AgCd<sub>2</sub>AlS<sub>4</sub> (space group I-42m, No. 121), holes by r²SCAN + SOC => Seebeck coefficient at 600 K (doping 1e+18 per cm³) 797 μV/K, Seebeck coefficient at 600 K (doping 1e+19 per cm³) 599 μV/K, Seebeck coefficient at 600 K (doping 1e+20 per cm³) 401 μV/K, Seebeck coefficient at 600 K (doping 1e+21 per cm³) 202 μV/K
Sr<sub>2</sub>CuO<sub>2</sub>Br (space group R-3m, No. 166), 600 K by r²SCAN => cubic forces at classical thermal displacements percent of harmonic 29, four phonon percent of heat carrying phonons scattering 25, tunnelling percent of conductivity 7